DFT results

[HSE06] monoclinic O2Zr (space group P21/c), Cl at the O position paired with F at the O position: metastable (-1/-2) CTL above the VBM = 5.14 eV, metastable (-1/-2) CTL below the CBM = 0.07 eV
[HSE06] monoclinic HfO2, S at the O position paired with Y at the Hf position (remark: the host may rearrange around S_O–Y_Hf(+5); S_O–Y_Hf(+5) may not be converged; a level of S_O–Y_Hf may be missing): metastable (+5/+4) CTL above the VBM = 2.07 eV, metastable (+5/+4) CTL below the CBM = 3.62 eV